Simulation summary

rev-vdW-DF2 run on the reaction Al(CH3)2Cl2* + RuCl3* → Ru(CH3)Cl3* + Al(CH3)Cl2* on Al/Ru-terminated RuAl(110) (remark: this method missed its lab check; a bond is so stretched that an adsorbate may be little more than its pieces; close to its periodic image, so may depend on the cell's size; only an estimate, as no saddle converged) finished: barrier height from the separately adsorbed reactants = 0.06 eV
RPBE//rev-vdW-DF2 run on reaction Ni(tmeda)Cl2* + H* → Ni(tmeda)Cl* + HCl* on Ni/Si-terminated NiSi(111) precovered with 2.6 H per nm², 1.54 nm² cell, tmeda: tetramethylethylenediamine (remark: an adsorbed state may be short-lived; the layer rearranges into a higher form than its reference, and a lower one may exist) finished: barrier height from the separately adsorbed reactants = 1.07 eV